DFT results

We ran DFT (r2SCAN) on a Ga atom (neighbours O at 1.82, 1.82, 1.87 and 1.89 Å; nearest metal Ga at 2.93 Å; 2.61 Å from the defect) at interstitial H (charge +1; as a hydroxyl; nearest metals Ga at 2.4 Å, Zn at 2.6 Å, Ga at 2.6 Å, Ga at 3.1 Å and Zn at 3.1 Å) in InGaZnO4 with an amorphous structure (remark: such values missed their lab check; a learned potential made the glass) and found that its nuclear quadrupole coupling constant C_Q of ⁷¹Ga is -23.1 MHz and its EFG asymmetry parameter η is 0.68.